Computed values

HISS predicts that a V_Ga + 3H complex near the amorphous Al₂O₃/amorphous InGaZnO₄ interface (2.2 angstroms inside the InGaZnO₄ (amorphous) from interface 1) (remark: one site in one model; an unsure charge correction; the passivant doesn't stay bonded at the defect; the defect moves or rebonds away from this site; its depth differs with its charge; not checked against measurements) has a passivation energy gain relative to 3 free H atoms (positive = bound), for the Fermi level at E_C in a-InGaZnO₄ of 9.81 eV. r²SCAN predicts that a Zn atom (bonded to 5 O; to 4 O without the defect; 2.55 Å from the defect) at interstitial H (charge +1; as a hydroxyl; nearest metals Ga at 2.4 Å, Zn at 2.5 Å, Zn at 2.5 Å, Ga at 2.6 Å and Ga at 2.8 Å) in a-Ga-Zn-O (cation ratio Ga:Zn = 5:1) (remark: not checked against measurements; a learned potential made the glass; without the cell's charged background, about 0.2 eV higher per unit of positive charge; with the core hole its sign may differ) has an initial-state contribution to the Zn 1s binding energy shift from the average over Zn atoms in the defect-free film of 0.46 eV and an initial-state Zn 1s core-level binding energy shift relative to the same atom in the defect-free structure of 0.39 eV. optB88-vdW//rev-vdW-DF2 gives MoCl4 adsorbed on Si-terminated tetragonal MoSi2(112) precovered with 6.5 CH3 per nm² (1.24 nm² cell) (remark: the same calculation in rev-vdW-DF2 missed its lab check on clean surfaces; the surface itself rearranges; the layer rearranges into a higher form than its reference, and a lower one may exist; the layer has a lower arrangement that the search missed; may include a further rebuilding of the surface) a binding energy to the surface (negative if bound) of -0.92 eV. DD-r2SCAN gives Al on Hf's site next to Al on Hf's site in monoclinic HfO2 in P21/c (net spin 1 μB at charge -1 and 0 μB at charge -2, in a metastable form at charge -1) (remark: one charge is never the lowest (negative U)) a (-/2-) CTL above the VBM of 1.57 eV and a (-/2-) CTL below the CBM of 5.01 eV. HSE06 on r2SCAN geometries predicts that an O atom (bonded to 2 Ga and 1 Zn at 1.82 to 1.93 Å) in amorphous Ga-Zn oxide (Ga:Zn = 1:1) (defect-free, quenched sample 4) (remark: such values missed their lab check; a learned potential made the glass) has a ¹⁷O quadrupole coupling C_Q (eQV_zz/h) of 5.83 MHz. rev-vdW-DF2 gives a bilayer of H-WSeTe (Se-W-Te from the bottom) on H-WSeTe (Te-W-Se from the bottom) in AbA BaB stacking (site letters run upward through the stack, cations lowercase and anions uppercase) (remark: not checked against measurements) a frequency of the shearing vibration between rigid layers of 14.0 cm^-1 and a rigid-layer LBM frequency of 25.8 cm^-1. r2SCAN ΔSCF gives the Li-Al pair (Liᵢ–Al_Ge) in Ge (at the measured lattice, charge 0, atom: Al with 4 Ge at 2.41 to 2.49 Å and 1 Li at 2.55 Å, part of the defect) (remark: such values missed their lab check, which had only other elements; one k-point can split like atoms by about 0.3 eV) a ΔE_B(Al 2p) relative to Al_Ge (q = -1) of 0.39 eV, an initial-state term of ΔE_B(Al 2p) (reference: Al on the Ge site, defect charge -1) of 0.39 eV and a final-state relaxation contribution to the Al 2p BE shift (reference: Al on the Ge sublattice at charge -1) of 0.00 eV. DFT-LDA predicts that Zr-substituted Ruddlesden-Popper Sr₅Ti₄O₁₃ (2 Zr on Ti sites per 2 f.u.) (lowest arrangement found, stress-free, space group Cc, the ideal Ruddlesden-Popper cell's axes a ≤ b, single domain at 0 K and fixed strain) (remark: the same calculation in r2SCAN+rVV10 missed its lab check; seems to include a switch that may be irreversible; the cell is polar, so this may be a frozen ferroelectric's response) has a dielectric constant along b between fields of ±1 MV/cm of 152, an induced polarization ΔP_b at 1 MV/cm (E ∥ b, polarity with the weaker response) of 10.12 μC/cm², an energy stored per unit volume in a 1 MV/cm field along the stiffer of the ±b directions of 4.47 J/cm³, a b-axis polarisation at 1 MV/cm relative to zero field (softer sense) of 16.70 μC/cm² and a b-axis energy storage density (ESD) at 1 MV/cm in the softer sense of 5.84 J/cm³. RPBE//rev-vdW-DF2 predicts that the reaction Ru(cod)(CO)3* → Ru(cod)(CO)2* + CO* on Ru(0001) precovered with 7.5 O per nm² (1.59 nm² cell, cod: 1,5-cyclooctadiene) (remark: a ligand is bound by another atom than usual; the barrier may be far too high, as the path may not begin at the reactant's lowest pose) has a forward activation barrier from the adsorbed reactant of 0.36 eV. LAK on r2SCAN geometries predicts that an O atom (bonded to 3 In and 1 Ga; 2.59 Å from the defect) at an O vacancy (charge 0; the missing O was bonded to 4 In; nearest metals In at 1.6 Å, In at 2.2 Å, In at 2.2 Å, In at 2.6 Å and In at 3.6 Å) in a-In-Ga-O (cation ratio In:Ga = 2:1) (remark: such values missed their lab check; a learned potential made the glass) has a ¹⁷O quadrupole coupling C_Q (eQV_zz/h) of 2.79 MHz. r2SCAN with HSE06 band edges gives a Pt dopant on a Sn site in ordered inverse spinel Zn₂SnO₄ in P4₁22, No. 91 (Δμ_i = 0 for all elements, relative to the elemental phases) (remark: not checked against measurements) a formation energy for E_F in the middle of the band gap of 3.43 eV and a thermodynamically stable charge state at E_F = E_VBM + E_g/2 of 0.00 e. RPBE on r2SCAN geometries gives a Re dopant on a Ti site in TiC in Fm-3m, No. 225 (remark: not checked against measurements) a solution energy of Re relative to bulk Re and bulk Ti of 1.78 eV. r2SCAN+rVV10 gives a SnS-type single-layer PbGeSSe (top sublayer Ge + Se, bottom sublayer Pb + S) (homogeneous switching at fixed cell) (remark: not checked against measurements) a ferroelectric switching barrier of 86.11 meV per 4-atom cell. r2SCAN+rVV10 predicts that the reaction Si-H + NH3 → Si-NH2 + H2 of one molecule with one Si-H bond in Si-rich hydrogenated amorphous silicon nitride (a-SiN:H, 13 at.% H, Si₅₂N₅₆H₁₆ supercell) (at one 1.49 Å bond picked for a low transition state, with the attacked Si bonded to 2 H and 2 N, and the leaving H to 1 Si, with the molecule beside it, before it reacts) (remark: the glass is a bond-switching model) has a Si(attacked)–H(leaving) distance of 1.47 Å, a separation between the Si under attack and the incoming molecule's N of 3.32 Å, a r(N_mol···H_transferred) of 1.02 Å and a H–H distance between the leaving and transferred atoms of 2.93 Å. r2SCAN ΔSCF on r2SCAN+rVV10 geometries gives an F atom (bonded to Mo; accepting 2 H bonds from N) of intact adsorbed MoF6 on β-Si3N4(0001) with 6.0 OH and 6.0 NH per nm² (coverage 0.67 per nm²) (remark: not checked against measurements; the surface is metastable, as it has a lower form; a bond of the surface opens; less sure, as electrons probably drifted into a level that the hole pulls down) a F 1s binding energy minus that of F bonded to Mo in gaseous MoF₆ of -3.50 eV and a final-state effect on the F 1s core-electron binding energy shift from F bonded to Mo in gaseous MoF₆ of -1.23 eV. r2SCAN on r2SCAN+rVV10 geometries gives intact adsorbed BF3 on Si₀.₅Ge₀.₅(100) with Si–OH and Ge–H on every dimer, alternating sides along the dimer row (at a coverage of 0.82/nm²) (remark: one random arrangement of the alloy) a ΔE_vac (adsorbate-covered minus adsorbate-free surface) of 0.56 eV. RPBE + harmonic transition-state theory on rescaled r2SCAN geometries and vibrations gives O migration by the interstitial mechanism in Mo2C in Pbcn (in the slowest direction, along [100]) (remark: not checked against measurements; the lowest interstitial has a host atom off its site, which may take a high barrier to reach; in the undisturbed crystal it would dissolve less, bind to vacancies more strongly and perhaps move faster; most of the impurity would be trapped at vacancies, so a measured diffusivity would be lower; reaching this path from the most stable site may cost more) a log₁₀[D(100 °C)/(m² s⁻¹)] of -32.3, a log₁₀[D(400 °C)/(m² s⁻¹)] of -20.7, a log₁₀[D(800 °C)/(m² s⁻¹)] of -15.3, an activation energy for diffusion from the Arrhenius slope at 400 °C of 1.93 eV and a base-10 logarithm of the Arrhenius prefactor for diffusion in m²/s at 400 °C of -6.2. r2SCAN ΔSCF on r2SCAN+rVV10 geometries gives a surface In atom (bonded to 5 O; 1.5 Å below the adsorbate-free surface's top heavy atom) beside the adsorbed product of the step O-Sn(NMe2)3* + H2O → O-Sn(NMe2)2(OH)* + HNMe2 (earlier: Sn(NMe2)4 binds at O-H and loses NMe2 as HNMe2) on hydroxylated cubic bixbyite In₂O₃(111) (3.4 bridging OH/nm²) (at a coverage of 0.56/nm²) (remark: its lab check passed, but had no case like this; the product may have lower forms) a XPS chemical shift of In 3d5/2 from the substrate component of 0.43 eV, an In 3d5/2 BE shift from the substrate line (initial-state part only) of 0.41 eV and an In 3d5/2 final-state shift vs. the substrate line of 0.02 eV. DD-PBE0 on HSE06 geometries predicts that the F-Zn pair (Fᵢ–Zn_Ga) in GaN (charge -1, spin 1/2, about Cs symmetry, nucleus: Zn with 3 N at 1.95 to 2.02 Å and 1 F at 1.96 Å, part of the defect, 2.91 Å from the atom with the most spin) has a quadrupole coupling constant of ⁶⁷Zn of 50.6 MHz and a spin density integrated over the atom's Voronoi cell of 0.003 electrons. DFT-LDA predicts that antipolar orthorhombic (Pbca) Hf₀.₅Zr₀.₅O₂ doped with 6.25 cat.% Sn (in-plane lattice fixed to the polar phase's (001) plane at +2% biaxial strain, most stable orientation of this phase, one Hf₁₅Zr₁₅Sn₂O₆₄ special quasirandom structure) (remark: not checked against measurements) has an energy difference from the polar Pca2_1 film, E − E_film(Pca2_1) of -20.6 meV per formula unit. HISS predicts that O vacancy with added N near the amorphous Al₂O₃/amorphous InGa₃Zn₂O₈ interface (0.4 angstroms inside the Al₂O₃ (amorphous) from interface 2) (remark: one site in one model; the defect moves or rebonds away from this site; includes a wider rearrangement of the stack; an unsure charge correction; the same calculation in HSE06 missed its lab check) has an E(+5/+4) − E_V, with E_V of amorphous InGa₃Zn₂O₈ of 2.01 eV. HSE06 on r2SCAN geometries predicts that an O atom (bonded to 3 In; 2.28 Å from the defect) at an O vacancy (charge +2; the missing O was bonded to 3 In; nearest metals In at 1.9 Å, In at 2.1 Å, In at 3.0 Å, In at 3.6 Å and In at 3.7 Å) in a-In-Zn-O (cation ratio In:Zn = 5:1) (remark: such values missed their lab check; a learned potential made the glass; includes a lasting rearrangement of the glass) has a ¹⁷O quadrupole coupling C_Q (eQV_zz/h) of 5.94 MHz. DD-RSH-CAM gives O at an interstitial site in rhombohedral AlF₃ (remark: a lower state may be missing; the guest may have taken a host atom's site; a charge may not be stable; the host's gap may be too wide; this method missed its lab check) a (-/2-) CTL above the VBM of 9.70 eV and a (-/2-) CTL below the CBM of 5.83 eV. optB88-vdW//rev-vdW-DF2 gives H transfer from adsorbed CpH to the Al/Ru-terminated RuAl(110) surface to form adsorbed Cp (remark: the same calculation in rev-vdW-DF2 missed its lab check) a forward activation barrier from the adsorbed reactant of 0.61 eV and an E_TS relative to the gas-phase reactant of -1.34 eV. r2SCAN+rVV10 on rescaled rev-vdW-DF2 geometries gives outward H diffusion at NiSi(010) (Ni/Si termination) (axes b < a < c, weakest-bound atom of a 10.4 H atoms/nm² adlayer (6 per cell), rest left on the surface, from its most stable site within 2.15 Å below the surface to its most stable surface site) (remark: not checked against measurements) an overall energy barrier without zero-point correction of 0.21 eV. r2SCAN with half a core hole gives an O atom (neighbours Ga at 1.85 Å (which has 4 O), Zn at 1.98 Å (4 O), In at 2.17 Å (6 O)) in low-density amorphous InGaZnO₄ (5.24 g/cm³) (undefected host, quenched structure no. 8, broadening width 1 eV, energies corrected to reproduce the experimental peak in ZnO) (remark: such values missed their lab check; a learned potential made the glass) a photon energy at which the O K-edge absorption cross section first reaches 0.25 Mb of 531.25 eV, a center of gravity of the O K-edge absorption from 528 to 548 eV of 538.70 eV, an energy position of peak 1 of 2 in the O K-edge X-ray absorption near-edge structure of 537.7 eV and an energy of the 2nd of 2 peaks in the O K-edge XANES of 539.6 eV. r2SCAN+rVV10 predicts that the reaction Zn-O + HF → Zn-F + H-O of one molecule with one Zn-O bond in glassy ZnSnO₃ (at one 2.09 Å bond picked as typical, with the attacked Zn bonded to 5 O, and the leaving O to 2 Sn and 1 Zn at angles of 97° and 122° to the bond, before the molecule comes) (remark: a learned potential made the glass) has a Bader charge on the attacked Zn atom of 1.33 e and a Bader charge of the leaving oxygen of -1.27 e. ωB97X-D3(BJ) predicts that the gas-phase proton-transfer reaction W(OH)Cl₄ + H₂O → W(OH)₂Cl₃ + HCl has an entropy change of the reaction at 298 K and 1 bar of -6.9 J/(mol K) and a change in zero-point energy on reaction of -5.8 kJ/mol. ωB97X-D3(BJ) gives the gas-phase protolysis Pt(MeCp)(CH3)3 + HCl → Pt(MeCp)(CH3)2Cl + CH4 an entropy change of the reaction at 298 K and 1 bar of -7.4 J/(mol K). r2SCAN on r2SCAN+rVV10 geometries gives an aluminum vacancy located in the (21-30) 180° domain wall of wurtzite-structure AlN (stepped IDB* (a kink each 2½ cells), propagating through movement of those kinks, net defect charge -3, one defect in each 123 Å² of wall) (remark: not checked against measurements) a pristine-wall migration barrier for the same area of wall of 1.519 eV. r²SCAN predicts that a Ga atom (bonded to 5 O; 3.92 Å from the defect) at an O vacancy with one H 3.6 Å away (charge -1; as H on metal; the missing O was bonded to 1 Ga and 3 Zn; the metals nearest to the vacant site are Zn at 1.2 Å, Ga at 1.6 Å, Zn at 2.4 Å, Ga at 3.0 Å and Ga at 3.5 Å) in amorphous In-Ga-Zn oxide (In:Ga:Zn = 1:3:2) (remark: such values missed their lab check; a learned potential made the glass; metals trap two of the electrons, and in HSE06 such forms are almost never as stable as charge +1) has a ⁷¹Ga NMR quadrupolar coupling parameter C_Q of -11.7 MHz and a quadrupolar asymmetry parameter η_Q of 0.64. B2GP-PLYP-D3(BJ)//ωB97X-D3(BJ) predicts that the gas-phase dissociative ionization e⁻ + LaCp2Br → LaCpBr⁺ + Cp + 2 e⁻ (remark: not checked against measurements) has a 0 K thermochemical threshold energy of 9.79 eV.